crystal; space group; case; theory; density of states within about 0.2 eV of the Fermi level [states/eV per atom]; energy relative to the unstrained cell [meV/atom]; uniaxial stress, positive in tension [GPa]
CoCuAl5; Cm, No. 8; ε_[010] = +1.2%, uniaxial; DFT (PBEsol); 0.379; 1.204; 2.189